DFT results

Calculations on Ti$_{4}$Ni$_{4}$In$_{2}$BiSb [#82] (-1.5% biaxial strain in the (001) plane, other dimensions held) with CHGNet 0.3.0 (machine-learned potential) yield an E$_{strain}$ of 7.492 meV per atom and a mean biaxial stress (tension positive) of -4.563 GPa.